Calculated properties

Within r2SCAN+rVV10, H2 adsorbed on amorphous Al2O3 slab with a surface OH density of 7.2 nm⁻² bearing the O-Ru(CO)3(tmm·H)* species from addition of Ru(tmm)(CO)3 to O-H* (1.11 nm² cell) (remark: one patch of a glass that a learned potential made; the precursor's own reaction is doubtful; the slab has a lower form) is found to have a shift in the slab cell's dipole moment caused by adsorption (positive end towards vacuum counted as positive) of 0.02 e Å, a ΔE_ZPE of adsorption of 0.06 eV and a ΔS_ads (harmonic, 250 °C, 1 bar) of -78 J/(mol K).
Within r2SCAN+rVV10, SiCl4 adsorbed on non-crystalline SiO2 with 4.1 surface OH groups per square nanometer (1.45 nm² cell) (remark: one patch of a glass that a learned potential made; the reference surface relaxed to a lower form; the slab has a lower form) is found to have a shift in the slab cell's dipole moment caused by adsorption (positive end towards vacuum counted as positive) of -0.09 e Å, a ΔE_ZPE of adsorption of 0.01 eV and a ΔS_ads (harmonic, 250 °C, 1 bar) of -148 J/(mol K).
Within r2SCAN+rVV10, H2 adsorbed on a full inhibitor layer of 2,2,6,6-tetramethyl-3,5-heptanedione (enol) (bound by Hthd → C11H19O2* + ½ H2; 1.3 per nm²) on clean (111) facet of Cu (1.48 nm² cell) is found to have a shift in the slab cell's dipole moment caused by adsorption (positive end towards vacuum counted as positive) of 0.01 e Å, a ΔΦ of -0.01 eV, a ΔE_ZPE of adsorption of 0.05 eV and a ΔS_ads (harmonic, 250 °C, 1 bar) of -83 J/(mol K).
Within r2SCAN+rVV10, benzenethiol adsorbed on clean (110) facet of Mo (1.12 nm² cell) is found to have a shift in the slab cell's dipole moment caused by adsorption (positive end towards vacuum counted as positive) of 0.54 e Å, a ΔΦ of -0.92 eV, a ΔE_ZPE of adsorption of -0.10 eV and a ΔS_ads (harmonic, 250 °C, 1 bar) of -224 J/(mol K).